MS2 run on NbPdGe (space group P63mc) finished: volume = 15.7 Å3/atom
GGA-PBEsol run on Ta10AgAu (space group C2/m) finished: volume = 17.4 Å3/atom
DFT-LDA run on CaRuCuSi2 (space group I-4m2) finished: formation energy per atom = -0.55 eV atom⁻¹
r2SCAN meta-GGA run on CrNiSe2 (space group P-31m) (remark: not the ground state; doubtful; without LO-TO splitting) finished: ω_max(Γ) = 237 cm^-1
r2SCAN meta-GGA run on SrLaF5 (space group C2/c) finished: calculated band gap = 7.48 eV
HSE06 hybrid DFT run on Ge5SSe3Te (space group R3m), +0.5% biaxial strain parallel to (0001) finished: calculated band gap = 0.58 eV
PET-OMAD-S (machine-learned potential) run on Ba2As (space group Fm-3m) (remark: without LO-TO splitting) finished: ω_max(Γ) = 133 cm^-1
HSE06 hybrid DFT run on Zr2CO (space group R-3m), external pressure of 2 GPa finished: volume = 12.4 Å3/atom